Formula, Symmetry, Method, Ratio of absorption cross-section to particle volume for a small sphere suspended in water at wavelengths of 400 to 700 nm [μm²/μm³], Ratio of absorption cross-section to particle volume for a small sphere suspended in water at wavelengths of 700 to 1350 nm [μm²/μm³]
tetragonal NbPdGa2, #123, DFT (r2SCAN), 14, 5.2
orthorhombic AgGaSe2, #31, r2SCAN+rVV10, 8.2, 2.5
Ca2Mg3Au9, C222, DFT (r2SCAN), 23, 4.3
tetragonal Ca2MgGa4Al3, #115, DFT (r2SCAN), 9.4, 5.2
rhombohedral MgAuAl4Ge2, #166, DFT (r2SCAN), 6.1, 6.2
tetragonal Ca6AgIn, #139, DFT (r2SCAN), 58, 4.6
Pd2PtCu3, Cmmm, DFT (r2SCAN), 19, 4.4
orthorhombic Ta2Ni, #69, DFT (r2SCAN), 16, 3.5